{"formula": "Sn substituting for Au at the Σ9 (221)[1-10] symmetric tilt grain boundary in fcc Au", "case": "one Sn atom per 0.51 nm² of boundary, pulled along its normal at 0 K with the lateral lattice held, 76-site bicrystal 5.8 Å across at its narrowest with boundaries 13 Å apart, strain counted from the clean bicrystal's length", "xc": "r2SCAN meta-GGA", "remark": "not fully relaxed", "max. cavity radius r_max (to nearest nucleus, ε = 21%) [Å]": 3.4, "largest lateral slip between neighbouring atoms at 21% strain [Å]": 4.5}